First-principles data

Q: What does B2GP-PLYP-D3(BJ)//ωB97X-D3(BJ) give for the gas-phase dissociative ionization e⁻ + AlFBr → AlF⁺ + Br + 2 e⁻ (remark: not checked against measurements)?
A: The thermochemical onset at 0 K is 11.81 eV.

Q: What does r2SCAN-D4//ωB97X-D3(BJ) give for the gas-phase dissociative electron attachment e⁻ + GeCl(NMe2)2 → Ge(NMe2)2⁻ + Cl (remark: not checked against measurements)?
A: The thermochemical onset at 0 K is 2.25 eV.

Task: estimate the PBE0-D3(BJ)//ωB97X-D3(BJ) result for the gas-phase dissociative ionization e⁻ + PCl2(OEt) → PCl(OEt) + Cl⁺ + 2 e⁻ (remark: not checked against measurements).
Answer: thermochemical onset at 0 K 16.52 eV

Task: estimate the r2SCAN-D4//ωB97X-D3(BJ) result for the gas-phase dissociative ionization e⁻ + MoCl3(NCMe) → MoCl2(NCMe) + Cl⁺ + 2 e⁻ (NCMe: acetonitrile) (remark: not checked against measurements).
Answer: thermochemical onset at 0 K 16.01 eV